Calculated properties

InGaZnO4 (R3m) with Ce on 11.1% of the In sites (1.4×10²¹ cm⁻³), crystal with Ga and Zn in separate layers, periodic array of neutral dopants, at the undoped r2SCAN lattice, site symmetry m / DFT (r2SCAN) (remark: not checked against measurements) / total magnetization per dopant atom 0.75 μ_B
1,3-cyclohexadiene on the Rh(100) surface, chd: 1,3-cyclohexadiene / r2SCAN+rVV10//rev-vdW-DF2 (remark: the same calculation in rev-vdW-DF2 missed its lab check on binding energies) / Gibbs adsorption energy within the harmonic approximation at 200 °C and 10 Pa -1.79 eV / Gibbs adsorption energy within the harmonic approximation at 300 °C and 10 Pa -1.50 eV / Gibbs adsorption energy within the harmonic approximation at 400 °C and 10 Pa -1.22 eV
a-In–Ga–Zn–O with cation ratio In:Ga:Zn = 1:1:4, Zn atom (with a share of the trapped electrons; neighbours O at 1.98, 2.04 and 2.13 Å; nearest metal Ga at 2.56 Å; 1.64 Å from the defect) at an O vacancy with one H 2.1 Å away (charge -1; as H on metal; the missing O was bonded to 1 Ga and 2 Zn; the metals nearest to the vacant site are Ga at 1.5 Å, Zn at 1.6 Å, Zn at 1.9 Å, Ga at 3.3 Å and Zn at 3.4 Å) / DFT (r2SCAN) (remark: not checked against measurements; a learned potential made the glass; it may ionize in a larger cell; metals trap two of the electrons, and in HSE06 such forms are almost never as stable as charge +1; without the cell's charged background, about 0.2 eV higher per unit of positive charge; with the core hole its sign may differ) / Zn 1s binding energy shift in the initial-state approximation, relative to the Zn mean in the pristine film 0.70 eV / Zn 1s BE shift (initial state only, same atom, defective minus pristine) 0.89 eV
cubic STO (Pm-3m), Pt at an interstitial site / G₀W₀@r2SCAN + r2SCAN relaxation energies (remark: a lower state may be missing; spin-orbit coupling matters here, and is left out; less sure for a partly filled d or f shell; a charge may not be stable; the host's gap is unsure; not converged with the cell's size; not checked against measurements) / ε(2+/3+) − E_v 0.17 eV
the gas-phase protolysis MoO(CH3O)Cl3 + CH3OH → MoO(CH3O)2Cl2 + HCl / transition-state theory with Eckart tunneling on PW6B95-D3(BJ)//ωB97X-D3(BJ) (remark: the same calculation in ωB97M-V missed its lab check on rates) / log10 of the high-pressure-limit rate constant (cm³ molecule⁻¹ s⁻¹) at 100 °C -15.3 / log10 of the high-pressure-limit rate constant (cm³ molecule⁻¹ s⁻¹) at 200 °C -15.2 / log10 of the high-pressure-limit rate constant (cm³ molecule⁻¹ s⁻¹) at 300 °C -15.0 / log10 of the high-pressure-limit rate constant (cm³ molecule⁻¹ s⁻¹) at 400 °C -14.9
gallium nitride (GaN), defect pair of Be at an interstitial site and a Fe-on-Ga substitution, lowest-energy configuration for each charge state / DFT (r2SCAN) (remark: not checked against measurements) / lowest principal elastic dipole moment at charge +1 and E_F = E_v (positive sign: defect expands the lattice) 7.4 eV / middle of the three eigenvalues of the elastic dipole P, charge state q = +1, Fermi level pinned at the VBM, P > 0 for expansion 7.4 eV / largest principal value of the elastic dipole tensor in charge state +1 with the Fermi level at the VBM (positive for lattice expansion) 11.5 eV
a-In–Ga–Zn–O with cation ratio In:Ga:Zn = 5:1:6, In atom (bonded to 6 O; 2.65 Å from the defect) at interstitial H (charge +1; as a hydroxyl; nearest metals In at 2.6 Å, Zn at 2.7 Å, In at 2.8 Å, In at 2.8 Å and Ga at 2.9 Å) / LAK on r2SCAN geometries (remark: such values missed their lab check, which had only other elements; a learned potential made the glass) / C_Q (e²qQ/h) of ¹¹⁵In -319 MHz
amorphous In-Zn mixed oxide with a molar In-to-Zn ratio of 2:1, O atom (neighbours In at 2.12 Å (which has 5 O), In at 2.13 Å (5 O), In at 2.42 Å (5 O), In at 2.49 Å (6 O); 2.44 Å from the defect) at an O vacancy (charge +2; the missing O was bonded to 4 In; nearest metals In at 2.4 Å, In at 2.4 Å, In at 2.7 Å, In at 2.9 Å and Zn at 3.6 Å) / HSE06 on r2SCAN geometries (remark: such values missed their lab check; a learned potential made the glass) / ¹⁷O quadrupolar coupling constant C_Q 4.93 MHz / asymmetry η_Q of the quadrupole coupling tensor 0.21
amorphous Ga-Zn mixed oxide with a molar Ga-to-Zn ratio of 1:1, O atom (neighbours Ga at 1.83 Å (which has 4 O), Ga at 1.88 Å (4 O), Zn at 1.97 Å (5 O)), quenched, defect-free, sample ID 7 / HSE06 ΔSCF on r2SCAN geometries (remark: not checked against measurements; a learned potential made the glass) / ΔBE(O 1s) relative to the O mean in the defect-free film 0.32 eV
pristine Cu(111), surface Cu atom (bonded to 9 Cu, and to Cu of the adsorbate; level with the adsorbate-free surface's top heavy atom; one of 3 alike) beside the adsorbed product of the step Cu(acac)2 → Cu(acac)* + acac*, adsorbate coverage of 1.14 per nm² / r2SCAN on r2SCAN+rVV10 geometries (remark: the product may have lower forms) / initial-state Bader charge of Cu (no core hole) -0.01 e / Bader charge of Cu with the core hole (hole charge included) 0.48 e / CLS_max − CLS_min for Cu 2p3/2 over like atoms (initial state) 0.13 eV
alpha-cristobalite SiO2 (101) surface carrying 4.9 × 10¹⁴ single silanols/cm², band of the Si-O stretch of OH bonded to Si (mixed with the bend of OH bonded to Si; motion of the slab's own bonds; 5 modes per cell) at the reacting site before the step O-H* + Hf(NEtMe)4 → O-Hf(NEtMe)3* + HNEtMe, cell area 1.6 nm² / r2SCAN+rVV10 / d_avg of the bonds involved in the stretching mode 1.630 Å / longitudinal Cartesian force constant between the bonded atoms 26.4 eV/Å² / participation of the named motion in the band 51 %
titanium disilicide (TiSi2) (Fddd), I at an interstitial site, ground-state site, kick-out geometry with I on the Si site, I neighbors: 5 Ti and 10 Si, matrix Si shifted off-lattice / DFT (r2SCAN) / I LVM energy (lowest of 3 modes, fixed host) 19 meV / second-lowest of the three local vibrational mode energies of I (host atoms fixed) 21 meV / highest of the three localised-mode energies of iodine (frozen host) 23 meV
reaction Co(Me-amd)2(g) + 4 HCOOH(g) → Co(s) + 4 HCN(g) + 8 CO(g) + 11 H2(g), Me-amd: N,N'-dimethylacetamidinate / ωB97M-V with measured sublimation enthalpies (remark: this method missed its lab check) / reaction enthalpy ΔH at T = 298 K 11.32 eV
V_Si-4H complex near the HfSiO4/Si(001) interface, d = 3.1 Å into Si, interface 1: upper Si(001)/HfSiO4 / DFT (r2SCAN) (remark: one site in one model; includes a wider rearrangement of the stack; the defect moves or rebonds away from this site; not checked against measurements) / ΔE_rxn for passivation (ref. molecular H2, E_F at Si midgap, neg. = exothermic) -1.49 eV
ordered In0.5Ga0.5As, In primary knock-on atom (PKA), CuAu-ordered zinc-blende lattice, recoiling atom coordinated by 4 As, 144-atom supercell at 0 K, launched roughly 3° away from [001] (50° from the nearest bonded neighbour), 2.0 Å impact parameter on the As atom 1.7 Å ahead / r2SCAN molecular dynamics (remark: not checked against measurements; from the kinematics of one head-on collision with a free atom) / lowest Xe ion impact energy that can deliver the threshold recoil for any residual damage 18.1 eV / minimum incident electron energy to transfer the threshold displacement energy (any surviving defect) 595 keV
bare hexagonal La2O3(0001), surface O atom (bonded to 4 La; 1.1 Å below the adsorbate-free surface's top heavy atom) beside reacted SiHCl3 (split into Cl2HSi (on La and O) and Cl (on La)), coverage 0.83 per nm² / r2SCAN ΔSCF on r2SCAN+rVV10 geometries (remark: its lab check passed, but had no case like this; other products may be lower; a little less sure, as it converged slowly) / BE(O 1s) relative to E_vac of the surface prior to adsorption (single-line experimental calibration) 532.93 eV
bare θ-TaN(0001), ending in Ta, surface Ta atom (bonded to 3 N, and to 2 O of the adsorbate; level with the adsorbate-free surface's top heavy atom; one of 3 alike) beside reacted RuO4 (split into Ru (on Ta) and 4 × O (on Ta)), coverage 1.12 per nm² / PBEsol ΔSCF on r2SCAN+rVV10 geometries (remark: its lab check passed, but had no case like this; the surface is metastable, as it has a lower form; its calibration, in a metal, may not carry over; other products may be lower) / E_B(Ta 4f7/2) (E_F = 0, calibrated to one experimental line) 23.15 eV
2H-MoS2 (P63/mmc) with As on 1.56% of the S sites (5.8×10²⁰ cm⁻³), bulk layered crystal, periodic array of neutral dopants, at the undoped r2SCAN+rVV10 lattice, no spin-orbit coupling / r2SCAN on r2SCAN+rVV10 geometries (remark: not checked against measurements) / Fermi energy below the valence band edge for jellium doping of the pure host to the same hole density 0.320 eV
amorphous HfO2 bearing 6.7 OH groups per square nanometer, N atom (in C6H19AlN3; bonded to H, 2 C and Al; donating an H bond to O) of reacted Al(NMe2)3 (turned into C6H19AlN3 (with H from the slab, on Hf and O)), adsorbate coverage of 0.84 per nm² / HSE06 ΔSCF on r2SCAN+rVV10 geometries (remark: its lab check passed, but had no case like this; one small patch, and a learned potential made the glass; other products may be lower) / BE(N 1s) relative to E_vac of the surface prior to adsorption (single-line experimental calibration) 405.43 eV
the reaction Pt(CH3)2(CO)2* → Pt(CH2)(CH3)(CO)2* + H* on Si-terminated PtSi(011) (axes b < a < c) precovered with 15.8 Si per nm², 1.58 nm² cell / r2SCAN+rVV10//rev-vdW-DF2 (remark: the same calculation in rev-vdW-DF2 missed its lab check on clean surfaces' barriers; the surface itself rearranges; the search may have missed a lower arrangement of the layer; a lower path, on which other bonds change too, may exist; it binds differently on the clean surface) / coverage-induced shift of the transition-state energy from its clean-surface value, both relative to the gas phase 1.31 eV
amorphous In-Ga mixed oxide with a molar In-to-Ga ratio of 1:5, O atom (bonded to 3 Ga; to 1 In and 3 Ga without the defect; 2.37 Å from the defect) at an O vacancy (charge +2; the missing O was bonded to 1 In and 2 Ga; nearest metals Ga at 1.7 Å, Ga at 2.3 Å, In at 2.5 Å, Ga at 3.0 Å and Ga at 3.2 Å) / HSE06 on r2SCAN geometries (remark: such values missed their lab check; a learned potential made the glass) / ¹⁷O quadrupolar coupling constant C_Q 5.74 MHz
N-vacancy–2H complex near the interface of a Si3N4 overlayer on Si(001), 0.3 Å from interface 1 on the amorphous Si3N4 side / hybrid DFT (HSE06) (remark: one site in one model; one charge is only metastable; the passivant doesn't stay bonded at the defect; this method missed its lab check) / ε(+3/+2) − E_VBM, Si -0.07 eV / ε(+2/+1) − E_VBM, Si -1.08 eV
Sn(CH3)2I2 + HI → Sn(CH3)I3 + CH4 (gas-phase protonolysis) / PW6B95-D3(BJ)//ωB97X-D3(BJ) / ΔH_rxn at 298 K -122.6 kJ mol⁻¹
hydroxylated bixbyite In2O3(111) substrate with 3.4 × 10¹⁴ bridging OH groups/cm², F atom (in C5HF6O2; bonded to C; one of 6 alike) of reacted hexafluoroacetylacetone (enol) (split into C5HF6O2 (on In) and H (on O)), adsorbate coverage of 0.56 per nm² / PBEsol ΔSCF on r2SCAN+rVV10 geometries (remark: not checked against measurements; other products may be lower) / F 1s binding energy shift with respect to F bonded to C in Hhfac vapor, average of 6 like atoms -2.01 eV
zinc-blende CdTe (F-43m), Hf on Cd's site / DD-RSH-CAM / ZPL energy for hole capture by the +1 charge state 1.33 eV / lattice reorganization energy λ (h⁺ capture, initial q = +1) 0.28 eV / average phonon energy for hole capture in charge state +1 18 meV / lower bound to the Huang-Rhys S factor for hole capture at a centre in charge state +1 15.8 / classical barrier ΔE_b for non-radiative hole capture in the +1 charge state 1.00 eV / emission maximum assuming radiative hole capture by a center of charge +1 1.05 eV
pre-reactive complex for gas-phase ligand exchange between ZrH3Cl and AlH3 to form ZrH4 and AlH2Cl, multiplicity = 1 / ωB97X-D3(BJ) / zirconium–chlorine distance for the bond that the reaction cleaves 2.34 Å / Mayer bond order (MBO) of the Zr–Cl bond cleaved during the reaction 1.07 / aluminum–hydrogen distance for the bond that the reaction cleaves 1.67 Å / Mayer bond order (MBO) of the Al–H bond cleaved during the reaction 0.62 / distance between the Zr and H atoms that become bonded in the reaction 2.08 Å / Zr-H Mayer bond order (bond formed by the reaction) 0.35
Ru4 cluster on a (0001)-oriented α-Al2O3 substrate fluorinated to a surface density of 15.3 bridging F/nm², most favorable stacked or standing-up configuration / r2SCAN+rVV10 / shortest Ru-Ru internuclear distance in the cluster 2.20 Å / nearest-neighbour distance to surface F 2.57 Å / Bader charge transfer from the cluster to the support (positive when the cluster loses electrons) 0.07 e / Σm_Hirshfeld over the cluster atoms (spin only) 0.1 μ_B / cluster adhesion energy referenced to the unrelaxed gas-phase cluster in its supported shape (positive means bound) 0.58 eV
bare CoSi2(111), ending in a Si-Co-Si trilayer, ordered monolayer of the thiol C4H10S (R-SH → RS* + ½ H2, R = butyl), coverage 3.28 molecules nm⁻², 2 per surface cell / rev-vdW-DF2 (remark: this kind of calculation missed its lab check; such changes were mostly too negative) / work function shift ΔΦ on coating -1.52 eV
LaF3 (0001), reaction La(NH2)* + F* + NH3(g) → La(NH2)2* + HF(g) at a top La atom (originally bonded to 9 F), 1.33 nm² surface cell / RPBE//r2SCAN+rVV10 (remark: not checked against measurements; a state may be metastable) / energy change on ligand uptake 1.77 eV
an O vacancy holding two H in amorphous In-Ga-Zn oxide (In:Ga:Zn = 10:1:1), mean over sites / DD-PBE0 + transition-state theory with r2SCAN prefactors (remark: a learned potential made the glass; not checked against measurements; in r2SCAN it would probably ionise first at some sites; a larger cell would probably lower r2SCAN's barrier at most sites) / log10 rate constant (s⁻¹) for the lowest-barrier conversion of two metal-bound H into one metal-bound H and a hydroxyl, q = 0, T = 100 °C -5.0 / log10 rate constant (s⁻¹) for the lowest-barrier conversion of two metal-bound H into one metal-bound H and a hydroxyl, q = 0, T = 250 °C 0.2
TiN(100), initially bare, with N swapped for 3 Cl at 2.8 nm⁻², recoil ejection of Ti from the surface, Ti launched straight out along the surface normal, E_recoil = 9.7 eV, 1×Ti-N + 4×Ti-Cl bonds, 0.48 Å under the highest atom, A = 0.71 nm², T = 0 K, one run / r2SCAN molecular dynamics / attractive force drawing Ti back to the surface after 83.67 fs 0.93 eV/Å / attractive force drawing Ti back to the surface after 106.13 fs 0.31 eV/Å / attractive force drawing Ti back to the surface after 131.39 fs 0.31 eV/Å / attractive force drawing Ti back to the surface after 159.46 fs 0.28 eV/Å
near-interfacial O_i defect in the SiO2-on-4H-SiC(11-20) structure, 1.7 Å into the 4H-SiC from interface 2, bonded to 3 Si at charge +2, bonded to 1 C + 1 Si at charge -2 / TASK (remark: one site in one model; a metastable level in HSE06; includes a wider rearrangement of the stack; the defect moves or rebonds away from this site; not converged with the cell's size; the same calculation in HSE06 missed its lab check) / (+2/+1) charge transition level above the VBM of 4H-SiC 1.28 eV